1. ordered Sn1.5GeSi0.5N4 (R3m, No. 160): HSE calculated band gap 2.02 eV
2. ordered K2Si0.5Ge0.5As2 (I222, No. 23): ωB97X calculated band gap 5.78 eV
3. zincblende Si0.5Ge0.5, +2% isotropic strain within the (110) plane: HSE calculated band gap 0.97 eV [experiment: Si0.5Ge0.5 (alloy, amorphous): optical gap 1.45 eV (film, hydrogenated a-Si,Ge:H, about 50 at.% Ge, glow discharge, Tauc plot)]
4. rhombohedral potassium niobate (R3m, No. 160): vdW-DF2 calculated band gap 2.31 eV
5. Cd1 Pb4 S1 Te4 (R-3m, No. 166), [1-100] axis strained uniaxially by +1%: HSE calculated band gap 0.89 eV
6. Bi2 Br1 O4 Y1 (P4/mmm, No. 123): HSE calculated band gap 2.30 eV
7. lithium tetraiodoaluminate (I-4, No. 82): r2SCAN+D3(BJ)-ATM (remark: doubtful: it relaxed to a cell whose proportions differ from the given one's by over 8%) calculated band gap 4.09 eV
8. Cd1 Pb5 S5 Se1 (P3m1, No. 156), [0001] axis strained uniaxially by +1%: r²SCAN calculated band gap 0.77 eV